Simulation summary

When monoclinic Sn$_{3}$ZrAsTe$_{7}$ (Cm) (long dopant–dopant distance) is calculated with PBEsol, the density of states within about 0.4 eV of the Fermi energy is 0.581 states/eV per atom. When orthorhombic RuW (Amm2) is calculated with revPBE (remark: doubtful: the average over energy may be far from the value at the Fermi level itself, and can even change the other way), the density of states within about 0.4 eV of the Fermi energy is 0.772 states/eV per atom. We ran PBE on N incorporated on the C sublattice (site 1 of 3) in trigonal SnC (P3m1) (substituted fraction x = 1/12) and found that its density of states within about 0.4 eV of the Fermi energy is 0.151 states/eV per atom. When orthorhombic SnSiGe$_{2}$ (Pmn2$_{1}$) is calculated with LDA, the density of states within about 0.4 eV of the Fermi energy is 0.058 states/eV per atom. When N incorporated on the C sublattice (next to 4 Hf and 2 V) in orthorhombic NbHf$_{2}$VC$_{4}$ (Pmmm) (12.5% N-doped) is calculated with SCAN, the density of states within about 0.4 eV of the Fermi energy is 0.291 states/eV per atom. We ran r2SCAN on C14 Mg$_{2}$Ca (remark: doubtful) and found that its density of states within about 0.4 eV of the Fermi energy is 0.655 states/eV per atom. We ran r2SCAN on cubic W$_{2}$CsO$_{6}$ (Fd-3m) and found that its density of states within about 0.4 eV of the Fermi energy is 0.496 states/eV per atom. We ran PBEsol on N incorporated on the H sublattice in fluorite-type TiH$_{2}$ (substituted fraction x = 1/16) and found that its density of states within about 0.4 eV of the Fermi energy is 0.393 states/eV per atom. We ran r2SCAN+D3(BJ)+SOC on As incorporated on the P sublattice (next to 3 Ta and 3 W) in trigonal MoWTaP$_{3}$ (P3m1) (substituted fraction x = 1/12) and found that its density of states within about 0.4 eV of the Fermi energy is 0.399 states/eV per atom. We ran PBE on a neutral Pt vacancy in Ir2PtNiSi4 (Pm) (32-atom cell) and found that its density of states within about 0.4 eV of the Fermi energy is 0.247 states/eV per atom. When Nb incorporated on the Ta sublattice in trigonal MoW$_{2}$TaN$_{4}$ (P-3m1) (substituted fraction x = 1/4) is calculated with r2SCAN, the density of states within about 0.4 eV of the Fermi energy is 0.414 states/eV per atom. We ran PBE on Se incorporated on the N sublattice (site 4 of 5) in tetragonal Nb$_{3}$Ta$_{3}$CN$_{5}$ (P4mm) (10% Se-doped) and found that its density of states within about 0.4 eV of the Fermi energy is 0.412 states/eV per atom.